Simulation summary

## NbC [#194]
GGA-PBE results
remark: doubtful: it includes the strain energy of another functional's geometry
ΔH_f: -0.50 eV per atom
measured: NbC (Fm-3m): formation enthalpy -33.2 kcal/mol (298 K)

## Ga2Al4PAs5 [#156]
PET-OMat-S (machine-learned potential) results
ΔH_f: -0.45 eV per atom

## CaCdZn [#46]
GGA-PBE results
ΔH_f: -0.30 eV per atom

## BiSbSeTe2 [C2/m]
PET-MAD-S 1.6+D3(BJ) (machine-learned potential) results
ΔH_f: -0.29 eV per atom

## ZnHgIn4S8 [#216]
PBE+D3(BJ) results
ΔH_f: -0.79 eV per atom

## W3MoTe7Se [#6]
MACE-MPA-0 (machine-learned potential) results
remark: doubtful: it includes the strain energy of another functional's geometry
ΔH_f: -0.17 eV per atom

## KO3Br [#160]
SevenNet-0+D3(BJ) (machine-learned potential) results
ΔH_f: -0.82 eV per atom
measured: formation enthalpy -358 kJ/mol (trigonal)

## BaS2 [C2/c]
DFT-LDA results
ΔH_f: -1.59 eV per atom

## In2GaAlO6 [#146]
GGA-PBEsol results
ΔH_f: -2.07 eV per atom

## SbAs3Ta4O16 [#3]
GGA-PBE results
ΔH_f: -2.14 eV per atom

## ordered Ga1.5Al0.5O3 [#146]
GGA-PBE results
remark: doubtful: it includes the strain energy of another functional's geometry
ΔH_f: -2.07 eV per atom

## Cd3SSe2 [#119]
GGA-PBE results
ΔH_f: -0.64 eV per atom

## Ca3MgOF6 [Pmn21]
GGA-PBEsol results
ΔH_f: -3.65 eV per atom

## SnGeSi2O8 [#5]
GGA-PBE results
remark: doubtful: it includes the strain energy of another functional's geometry
ΔH_f: -2.05 eV per atom

## matlockite (PbFCl) [#129]
RPBE results
ΔH_f: -1.88 eV per atom
measured: formation enthalpy -534.7 kJ/mol, or -1.847 eV/atom (298 K)

## Ca2WMoO8 [I-4]
GGA-PBE results
ΔH_f: -2.60 eV per atom